Computed values

Formula	Symmetry	System	Functional	Remark	Isotropic ¹³C hyperfine coupling constant [MHz]	Axial component b of the carbon-13 hyperfine tensor (A∥ = a + 2b) [MHz]	Voronoi spin population of the atom [electrons]
4H-SiC	P63mc	vanadium (V, which isn't a vacancy) on Si's site next to interstitial F, 4H polytype, charge -1, spin 1/2, on the hexagonal site of Si, about Cs symmetry, nucleus: C with 3 Si at 1.85 to 1.87 Å and 1 V at 1.99 Å, 1.99 Å from the atom with the most spin	DD-PBE0 on HSE06 geometries	a mean over unlike nuclei or directions	-14.9	-1.35	0.002